Simulation summary

aqueous cleavage of the Si-N bond of Si(NHSiH3)2(OH)-NHSiH3 (a cluster model of silicon nitride) by NH2OH (by its O), 1 M etchant, 3 more waters treated explicitly, associative channel | ωB97M-V/SMD//B3LYP-D4 (remark: this method missed its lab check) | G_rel of the 3rd TS (Si-N bond-breaking step, T = 25 °C, zero at isolated reactants): 37.4 kJ mol⁻¹ | G(product complex) − G(separated reactants) at 25 °C: 1.6 kJ mol⁻¹
the aqueous cleavage of the Si-O bond of SiF3-OSiH3 (a cluster model of SiO2) by water (helped by F⁻), 3 further explicit waters, etchant at 1 mol/L, associative path | r²SCAN-D4/SMD//B3LYP-D4 (remark: this method missed its lab check; in ωB97M-V/SMD it lies below a neighboring minimum, so is no barrier from that side) | Gibbs free energy of TS3 (2 H transfers) relative to the separated reactants at 25 °C: -14.6 kJ mol⁻¹ | G(TS5) − G(separated reactants) at 25 °C for the step with 3 H transfers: 9.2 kJ mol⁻¹
aqueous cleavage of the B-N bond of B(OH)2-NHBH2 (a cluster model of boron nitride) by acid hydrolysis with H3O⁺, 1 M etchant, 3 more waters treated explicitly, associative channel | ωB97M-V/SMD//B3LYP-D4 (remark: this method missed its lab check; in ωB97M-V/SMD it lies below a neighboring minimum, so is no barrier from that side; probably too high, as the hydronium must stay beside the bond) | G_rel of the 3rd TS (B–N bond scission with H transfer, T = 25 °C, zero at isolated reactants): 70.2 kJ mol⁻¹
aqueous cleavage of the Si-Si bond of Si(AsH2)(SiH3)(OH)-SiH3 (a cluster model of silicon with arsenic) by HF2⁻, 1 M etchant, 3 more waters treated explicitly, associative channel | LC-ωPBE-D3(BJ)/SMD//B3LYP-D4 (remark: this method missed its lab check; in ωB97M-V/SMD it lies below a neighboring minimum, so is no barrier from that side) | Gibbs free energy of TS3 (3 H transfers) relative to the separated reactants at 25 °C: 75.5 kJ mol⁻¹
neutral Si–N hydrolysis of Si(NHSiH₃)(OH)₂-NHSiH₃ (Si3N4 cluster model) in water, 3 additional explicit water molecules, pure water, associative mechanism | ωB97M-V/SMD//B3LYP-D4 (remark: this method missed its lab check; in ωB97M-V/SMD it lies below a neighboring minimum, so is no barrier from that side) | G_rel of the 3rd TS (Si-N bond-breaking step, T = 25 °C, zero at isolated reactants): 23.9 kJ mol⁻¹
HF attack on a Ga(OH)₂(H₂O)-PH₂ cluster representing GaP with Ga–P bond rupture in aqueous medium, 1 further explicit water, etchant at 1 mol/L, a path on which the metal first binds the new group | ωB97M-V/SMD//B3LYP-D4 (remark: this method missed its lab check; in ωB97M-V/SMD it lies below a neighboring minimum, so is no barrier from that side; includes the metal's uptake of water; the metal may hold too few waters) | G_rel of the 3rd TS (Ga-P bond-breaking step, T = 25 °C, zero at isolated reactants): -13.5 kJ mol⁻¹
the aqueous cleavage of the Si-O bond of Si(OSiH3)2(NH2)-OSiH3 (a cluster model of silicon oxynitride) by HF with H3O⁺, 3 further explicit waters, etchant at 1 mol/L, its parts already together, associative path | LC-ωPBE-D3(BJ)/SMD//B3LYP-D4 (remark: this method missed its lab check; in ωB97M-V/SMD it lies below a neighboring minimum, so is no barrier from that side) | Gibbs free energy of TS3 (H transfer) relative to the separated reactants at 25 °C: -22.7 kJ mol⁻¹
combined attack of HF(aq) and H₃O⁺(aq) that cleaves the Si–N bond in silicon nitride modeled as the cluster Si(NHSiH₃)(NH₂)₂-NHSiH₃, microsolvated by 3 additional H2O, c(preassociated etchant) = 1 mol/L, associative path | LC-ωPBE-D3(BJ)/SMD//B3LYP-D4 (remark: this method missed its lab check; in ωB97M-V/SMD it lies below a neighboring minimum, so is no barrier from that side) | Gibbs free energy of TS3 (H transfer) relative to the separated reactants at 25 °C: -69.4 kJ mol⁻¹
the aqueous cleavage of the Si-Ge bond of Si(OSiH3)3-GeH3 (a cluster model of SiGe under its native oxide) by water, 3 further explicit waters, in pure water, associative path | ωB97M-V/C-PCM//B3LYP-D4 (remark: this method missed its lab check; in ωB97M-V/SMD it lies below a neighboring minimum, so is no barrier from that side) | Gibbs free energy of TS3 (H transfer) relative to the separated reactants at 25 °C: 48.4 kJ mol⁻¹
HCl attack on an In(OH)₂(H₂O)-SbH₂ cluster representing InSb with In–Sb bond rupture in aqueous medium, pathway with the new ligand coordinating to the metal first, 3 additional explicit waters, preformed etchant complex at 1 mol/L | ωB97M-V/C-PCM//B3LYP-D4 (remark: this method missed its lab check; the vibrations don't confirm a saddle; includes the metal's uptake of water; the metal may hold too few waters) | G_rel of the 3rd TS (In-Sb bond-breaking step, T = 25 °C, zero at isolated reactants): -4.2 kJ mol⁻¹
aqueous-phase Si–O bond scission by HF in the Si model cluster SiH₂(SiH₃)-OH, 1 M etchant, 3 more waters treated explicitly, associative channel | ωB97M-V/SMD//B3LYP-D4 (remark: this method missed its lab check; no saddle was found, so a constrained structure stands in for it) | G_rel of the 3rd TS (Si-O bond-breaking step, T = 25 °C, zero at isolated reactants): 13.3 kJ mol⁻¹
GeF₃-H + CH3CO3H reaction (Ge–H oxidation, aqueous), 3 more waters included explicitly, 1 mol dm⁻³ etchant, oxidation proceeds stepwise | ωB97M-V/SMD//B3LYP-D4 (remark: this method missed its lab check; probably too high, as this functional overestimates saddles with a long O-O bond) | Gibbs energy of the third transition state relative to the separated reactants (Ge-O forms, H-O forms, Ge-H breaks, O-O breaks and 2 H transfers, 25 °C): 108.2 kJ/mol
the aqueous cleavage of the Ga-As bond of GaCl2(H2O)-AsH2 (a cluster model of GaAs) by HCl, 3 further explicit waters, etchant at 1 mol/L, its parts already together, a path on which the metal first binds the new group | PBE0-D3(BJ)/SMD//B3LYP-D4 (remark: this method missed its lab check; in ωB97M-V/SMD it lies below a neighboring minimum, so is no barrier from that side; includes the metal's uptake of water; the metal may hold too few waters) | G_rel of the 3rd TS (Ga-As bond-breaking step, T = 25 °C, zero at isolated reactants): 6.1 kJ mol⁻¹
aqueous reaction Si(NH₂)₂(OH)-NHSiH₃ + OH⁻ (Si–N scission, SiN_x cluster model), 1 M etchant, 3 more waters treated explicitly, associative channel | ωB97M-V/C-PCM//B3LYP-D4 (remark: this method missed its lab check; in ωB97M-V/SMD it lies below a neighboring minimum, so is no barrier from that side) | G_rel of the 3rd TS (Si-N bond-breaking step, T = 25 °C, zero at isolated reactants): 60.0 kJ mol⁻¹
the aqueous cleavage of the In-As bond of InCl2(H2O)-AsH2 (a cluster model of InAs) by HCl, 3 further explicit waters, etchant at 1 mol/L, its parts already together, a path on which the metal first binds the new group | LC-ωPBE-D3(BJ)/SMD//B3LYP-D4 (remark: this method missed its lab check; in ωB97M-V/SMD it lies below a neighboring minimum, so is no barrier from that side; the vibrations don't confirm a saddle; includes the metal's uptake of water; the metal may hold too few waters) | G_rel of the 3rd TS (In-As bond-breaking step, T = 25 °C, zero at isolated reactants): -9.4 kJ mol⁻¹
the aqueous cleavage of the Si-N bond of Si(CH3)(NH2)2-NHSiH3 (a cluster model of SiCN) by F⁻, 3 further explicit waters, etchant at 1 mol/L, associative path | LC-ωPBE-D3(BJ)/SMD//B3LYP-D4 (remark: this method missed its lab check; in ωB97M-V/SMD it lies below a neighboring minimum, so is no barrier from that side) | G_rel of the 3rd TS (Si-N bond-breaking step, T = 25 °C, zero at isolated reactants): 82.1 kJ mol⁻¹
OH⁻-induced Si–N scission of Si(OSiH₃)(NH₂)₂-NHSiH₃ (SiON cluster model) in water, 1 M etchant, 3 more waters treated explicitly, associative channel | ωB97M-V/SMD//B3LYP-D4 (remark: this method missed its lab check; in ωB97M-V/SMD it lies below a neighboring minimum, so is no barrier from that side) | G_rel of the 3rd TS (Si-N bond-breaking step, T = 25 °C, zero at isolated reactants): 46.2 kJ mol⁻¹
H₂SO₄ attack on a Si(OH)₃-OSi(OH)₃ cluster representing SiO₂ with Si–O bond rupture in aqueous medium, microsolvated by 3 additional H2O, c(preassociated etchant) = 1 mol/L, associative path | r²SCAN-D4/SMD//B3LYP-D4 (remark: this method missed its lab check; in ωB97M-V/SMD it lies below a neighboring minimum, so is no barrier from that side) | G_rel of the 3rd TS (Si-O bond-breaking step, T = 25 °C, zero at isolated reactants): 54.8 kJ mol⁻¹
Si-Si bond cleavage in SiH₂(OH)-SiH₂SiH₃ (a cluster model of silicon) by HF in aqueous solution, 1 M etchant, 3 more waters treated explicitly, associative channel | r²SCAN-D4/SMD//B3LYP-D4 (remark: this method missed its lab check; in ωB97M-V/SMD it lies below a neighboring minimum, so is no barrier from that side) | Gibbs free energy of TS3 (H transfer) relative to the separated reactants at 25 °C: 46.4 kJ mol⁻¹
the aqueous cleavage of the Si-N bond of Si(NHSiH3)(NH2)2-NHSiH3 (a cluster model of silicon nitride) by water (helped by H3PO4), 3 further explicit waters, etchant at 1 mol/L, associative path | r²SCAN-D4/SMD//B3LYP-D4 (remark: this method missed its lab check; in ωB97M-V/SMD it lies below a neighboring minimum, so is no barrier from that side) | Gibbs free energy of TS3 (2 H transfers) relative to the separated reactants at 25 °C: -11.6 kJ mol⁻¹ | G_rel of the 4th TS (H transfer, 25 °C, zero at separated reactants): -39.4 kJ mol⁻¹ | ΔG(TS5) vs. separated reactants (H transfer, 25 °C): -32.4 kJ mol⁻¹
attack of H₂SO₄(aq) that breaks the Si–N bond of Si(NHSiH₃)₂(OH)-NHSiH₃ (a cluster representing silicon nitride), microsolvated by 3 additional H2O, c(preassociated etchant) = 1 mol/L, associative path | r²SCAN-D4/SMD//B3LYP-D4 (remark: this method missed its lab check) | G_rel of the 3rd TS (Si-N bond-breaking step, T = 25 °C, zero at isolated reactants): 11.6 kJ mol⁻¹ | G(product complex) − G(separated reactants) at 25 °C: -41.0 kJ mol⁻¹
the aqueous cleavage of the Zn-O bond of Zn(OH)(H2O)2-OIn(OH)2(H2O) (a cluster model of an oxide of In, Ga, Zn or Sn, such as IGZO or ITO) by oxalic acid, 3 further explicit waters, etchant at 1 mol/L, a path on which the metal first binds the new group | PBE0-D3(BJ)/SMD//B3LYP-D4 (remark: this method missed its lab check; no saddle was found, so a constrained structure stands in for it; includes the metal's uptake of water; the metal may hold too few waters; forms with a further bridge, which can be much lower, were left out) | G_rel of the 3rd TS (Zn-O bond-breaking step, T = 25 °C, zero at isolated reactants): -60.1 kJ mol⁻¹
HCl attack on a GeF₃-OGe(OH)₃ cluster representing GeO₂ with Ge–O bond rupture in aqueous medium, microsolvated by 3 additional H2O, c(preassociated etchant) = 1 mol/L, associative path | r²SCAN-D4/SMD//B3LYP-D4 (remark: this method missed its lab check; in ωB97M-V/SMD it lies below a neighboring minimum, so is no barrier from that side) | Gibbs free energy of TS3 (H transfer) relative to the separated reactants at 25 °C: -45.3 kJ mol⁻¹
aqueous-phase silicon–nitrogen bond hydrolysis assisted by H₃PO₄ in silicon nitride modeled as the Si(NH₂)₃-NH₂ cluster, 1 M etchant, 3 more waters treated explicitly, associative channel | ωB97M-V/C-PCM//B3LYP-D4 (remark: this method missed its lab check; in ωB97M-V/SMD it lies below a neighboring minimum, so is no barrier from that side) | Gibbs free energy of TS3 (2 H transfers) relative to the separated reactants at 25 °C: -2.6 kJ mol⁻¹